DFT results

* AgCrF6 (space group P-1): r2SCAN+U+rVV10 bulk modulus 40 GPa
* Ni4MnSc (space group F-43m): DFT (r2SCAN) bulk modulus 164 GPa
* IrMgAgF6 (space group P-31c): DFT (r2SCAN) bulk modulus 56 GPa
* Na2B29 (space group Imm2): DFT (r2SCAN) bulk modulus 171 GPa
* InPd4Sb12 (space group Im-3): r2SCAN+rVV10 bulk modulus 81 GPa
* RuTaTi4 (space group C2/m): DFT (r2SCAN) bulk modulus 154 GPa
* potassium tetrafluorobromate(III) (space group I4/mcm): DFT (r2SCAN) bulk modulus 24 GPa
* Rh5NiLa8 (space group I-4): DFT (r2SCAN) bulk modulus 59 GPa
* La3AgSiS7 (space group P63): DFT (r2SCAN) bulk modulus 66 GPa
* C16H12Cl2CoN8 (space group P-1): r2SCAN+rVV10 bulk modulus 20 GPa
* C7H6Cl2N2S (space group P-1): r2SCAN+rVV10 bulk modulus 14 GPa
* Ru3NiSc4 (space group P4/mmm): DFT (r2SCAN) bulk modulus 142 GPa